Computed values

Q: What does r2SCAN with half a core hole give for an O atom (of a hydroxyl; neighbours In at 2.12 Å (which has 5 O), Zn at 2.17 Å (5 O), In at 2.37 Å (6 O); H at 0.973 Å; 0.97 Å from the defect) at interstitial H (charge +1; as a hydroxyl; nearest metals Ga at 2.6 Å, Zn at 2.7 Å, In at 2.7 Å, In at 3.0 Å and In at 3.0 Å) in amorphous InGaZnO4 generated with a cooling rate of 270 K/ps (1 eV broadening, energy scale calibrated to ZnO's measured peak) (remark: not checked against measurements; a learned potential made the glass; includes a lasting rearrangement of the glass)?
A: The X-ray absorption cross-section σ at O K-edge peak 1 of 3 is 0.71 Mb, the O K-edge XAS peak cross-section (peak 2 of 3) is 1.25 Mb and the O K-edge absorption cross section at the 3rd of 3 peaks is 0.64 Mb.

Task: estimate the r2SCAN with a full core hole result for an O atom (neighbours Ga at 1.86 Å (which has 4 O), Zn at 2.03 Å (4 O), Zn at 2.11 Å (4 O), In at 2.27 Å (6 O)) in amorphous In-Ga-Zn oxide (In:Ga:Zn = 1:3:2) (defect-free, quenched sample 8, 1 eV broadening, energy scale calibrated to ZnO's measured peak) (remark: not checked against measurements; a learned potential made the glass).
Answer: X-ray absorption cross-section σ at O K-edge peak 1 of 2 1.57 Mb and O K-edge XAS peak cross-section (peak 2 of 2) 0.39 Mb

Q: What does LAK with a full core hole on r2SCAN geometries give for an O atom (neighbours Zn at 1.97 Å (which has 4 O), Zn at 2.02 Å (4 O), Zn at 2.04 Å (4 O), In at 2.22 Å (6 O)) in amorphous In-Zn oxide (In:Zn = 1:3) (defect-free, quenched sample 5, 1 eV broadening, energy scale calibrated to ZnO's measured peak) (remark: not checked against measurements; a learned potential made the glass)?
A: The X-ray absorption cross-section σ at O K-edge peak 1 of 2 is 1.14 Mb and the O K-edge XAS peak cross-section (peak 2 of 2) is 0.42 Mb.

Q: What does LAK with a full core hole on r2SCAN geometries give for an O atom (of a hydroxyl; neighbours Zn at 2.03 Å (which has 4 O), In at 2.24 Å (6 O), In at 2.26 Å (5 O); H at 1.011 Å; 1.01 Å from the defect) at interstitial H (charge +1; as a hydroxyl; nearest metals Zn at 2.3 Å, Zn at 2.4 Å, In at 2.5 Å, In at 2.7 Å and Zn at 2.9 Å) in a-InZnO (In:Zn = 1:5) (1 eV broadening, energy scale calibrated to ZnO's measured peak) (remark: not checked against measurements; a learned potential made the glass)?
A: The X-ray absorption cross-section σ at O K-edge peak 1 of 2 is 0.66 Mb and the O K-edge XAS peak cross-section (peak 2 of 2) is 1.74 Mb.

Q: What does r2SCAN with half a core hole give for an O atom (neighbours Ga at 1.85 Å (which has 4 O), In at 2.10 Å (5 O), In at 2.19 Å (5 O), In at 2.64 Å (6 O)) in a-InGaO (In:Ga = 3:1) (defect-free, quenched sample 6, 1 eV broadening, energy scale calibrated to ZnO's measured peak) (remark: not checked against measurements; a learned potential made the glass)?
A: The X-ray absorption cross-section σ at O K-edge peak 1 of 3 is 0.94 Mb, the O K-edge XAS peak cross-section (peak 2 of 3) is 1.20 Mb and the O K-edge absorption cross section at the 3rd of 3 peaks is 0.51 Mb.

Task: estimate the r2SCAN with half a core hole result for an O atom (neighbours Ga at 1.90 Å (which has 5 O), Zn at 1.91 Å (5 O), Zn at 1.92 Å (4 O)) in amorphous oxide with a metal composition of In:Ga:Zn = 2:1:3 (defect-free, quenched sample 2, 1 eV broadening, energy scale calibrated to ZnO's measured peak) (remark: not checked against measurements; a learned potential made the glass).
Answer: X-ray absorption cross-section σ at O K-edge peak 1 of 2 0.85 Mb and O K-edge XAS peak cross-section (peak 2 of 2) 1.00 Mb

Q: What does r2SCAN with half a core hole give for an O atom (neighbours Ga at 1.82 Å (which has 4 O), Zn at 1.94 Å (4 O), Zn at 1.96 Å (4 O)) in a-GaZnO (Ga:Zn = 1:5) (defect-free, quenched sample 7, 1 eV broadening, energy scale calibrated to ZnO's measured peak) (remark: not checked against measurements; a learned potential made the glass)?
A: The X-ray absorption cross-section σ at O K-edge peak 1 of 3 is 0.80 Mb, the O K-edge XAS peak cross-section (peak 2 of 3) is 1.25 Mb and the O K-edge absorption cross section at the 3rd of 3 peaks is 0.45 Mb.

Q: What does r2SCAN with half a core hole give for an O atom (neighbours Ga at 1.84 Å (which has 4 O), Ga at 1.89 Å (4 O), Zn at 2.03 Å (4 O)) in a-GaZnO (Ga:Zn = 1:1) (defect-free, quenched sample 8, 1 eV broadening, energy scale calibrated to ZnO's measured peak) (remark: not checked against measurements; a learned potential made the glass)?
A: The X-ray absorption cross-section σ at O K-edge peak 1 of 3 is 1.28 Mb, the O K-edge XAS peak cross-section (peak 2 of 3) is 1.22 Mb and the O K-edge absorption cross section at the 3rd of 3 peaks is 0.51 Mb.